DFT results

PET-OMat-S (machine-learned potential) predicts that ordered GaP₀.₈₇₅Sb₀.₁₂₅ (I4̄2m) has a B0 of 69 GPa.
DFT-PBEsol predicts that Ta3TiMn8Ga4 (Pm-3m) has an electronic DOS in a window of about ±0.4 eV centered on the Fermi energy of 0.742 states/eV per atom, a spin polarisation of the electronic states near the Fermi level of -76.54 % and a maximum local spin moment of 1.262 μB.
MS-PBEl gives Ga₂AlHf (P4/mmm) a formation energy of -0.41 eV atom⁻¹.
r2SCAN+rVV10 gives ordered Sn₀.₅Si₀.₅C₃ (Amm2) (-1% uniaxial strain along [010]) a cell volume per atom of 15.6 Å3/atom.